{"compound": "W2S3Se", "space_group": "P2/m", "method": "HSE06", "remark": "doubtful: it includes the strain energy of another functional's geometry", "energy relative to the Pmm2 order [meV/atom]": -1.119}
{"compound": "Nb4AsP3", "space_group": "Cm", "method": "PBE", "energy relative to the Pmm2 order [meV/atom]": 5.097}
{"compound": "AlGa3Sb4", "space_group": "Fmm2", "method": "LDA", "energy relative to the Pmm2 order [meV/atom]": 0.404}
{"compound": "In2SbAs", "space_group": "P-4m2", "system": "P-4m2 atomic arrangement with 22% mixed pairs", "method": "LDA", "remark": "doubtful: it includes the strain energy of another functional's geometry", "energy relative to the Pmm2 order [meV/atom]": -2.225}
{"compound": "In2AlGaAs3Sb", "space_group": "Amm2", "system": "Amm2 order with 100% unlike pairs", "method": "vdW-DF-cx", "remark": "doubtful: it includes the strain energy of another functional's geometry", "energy relative to the Pmm2 order [meV/atom]": 8.950}
{"compound": "TiHfBa2O6", "space_group": "P4/mmm", "method": "HSE06", "remark": "doubtful: it includes the strain energy of another functional's geometry", "energy relative to the Pmm2 order [meV/atom]": 9.054}
{"compound": "TiZrPb2O6", "space_group": "Amm2", "method": "MACE-MPA-0 (machine-learned potential)", "energy relative to the Pmm2 order [meV/atom]": 4.562}
{"compound": "TlGaPAs", "space_group": "I-4m2", "method": "PBE", "energy relative to the Pmm2 order [meV/atom]": 0.834}
{"compound": "Al3In3P3Sb2As", "space_group": "Amm2", "method": "r2SCAN", "energy relative to the Pmm2 order [meV/atom]": -5.040}
{"compound": "In4PAs2Sb", "space_group": "Pm", "method": "r2SCAN", "remark": "doubtful: it includes the strain energy of another functional's geometry", "energy relative to the Pmm2 order [meV/atom]": 4.396}
{"compound": "GaInSc2N4", "space_group": "C2", "method": "PBE", "energy relative to the Pmm2 order [meV/atom]": 3.493}
{"compound": "GaInAsSb", "space_group": "P222_1", "method": "PBE+D3", "remark": "doubtful: it includes the strain energy of another functional's geometry", "energy relative to the Pmm2 order [meV/atom]": 0.330}
{"compound": "Ti2SrBaO6", "space_group": "Amm2", "method": "LDA", "remark": "doubtful: it includes the strain energy of another functional's geometry", "energy relative to the Pmm2 order [meV/atom]": 5.074}
{"compound": "Mo2S3Se", "space_group": "Pmc2_1", "method": "PBE+D3(BJ)", "energy relative to the Pmm2 order [meV/atom]": -2.230}
{"compound": "Mg4SSeTe2", "space_group": "Pm", "method": "r2SCAN+rVV10", "remark": "doubtful: it includes the strain energy of another functional's geometry", "energy relative to the Pmm2 order [meV/atom]": -11.06}
{"compound": "NbTaN2", "space_group": "Fdd2", "method": "LDA", "remark": "doubtful: it includes the strain energy of another functional's geometry", "energy relative to the Pmm2 order [meV/atom]": 1.523}